{"compound": "Nb2Ge", "space_group": "Pnma", "method": "r²SCAN", "elongation of the equilibrium morphology": 1.01, "flatness of the Wulff construction": 1.044, "Wulff area fraction of the main facet family [%]": 28, "weighted surface energy of the Wulff shape [J m⁻²]": 2.16, "formation energy ΔEf for a 5 nm crystallite [eV per atom]": -0.220, "sphericity Ψ of the equilibrium particle shape": 0.95}
{"compound": "Ag6Pd7", "space_group": "No. 166", "method": "r²SCAN", "G [GPa]": 30, "Young's modulus (Y) [GPa]": 83}
{"compound": "Sr3As4", "space_group": "Fdd2", "method": "DD-r2SCANH with spin-orbit coupling", "energy by which the lowest direct gap exceeds the band gap with the DD-r2SCANH functional [eV]": 0.27}
{"compound": "Al6Cu6Y", "space_group": "No. 71", "system": "(110) surface", "method": "r²SCAN", "γ_surf [J m⁻²]": 1.6}
{"compound": "Sm5Tl2", "space_group": "No. 15", "method": "r²SCAN", "bulk modulus B [GPa]": 47}
{"compound": "Cd3Cu2P10", "space_group": "No. 160", "method": "r2SCAN+rVV10", "average volume per atom [A^3/atom]": 19}
{"compound": "CsNdS2", "space_group": "No. 194", "system": "(0001) surface", "method": "r2SCAN+rVV10", "γ_surf [J m⁻²]": 0.5}
{"compound": "MnOsSc", "space_group": "No. 74", "method": "r²SCAN", "computed Eg [eV]": 0.0}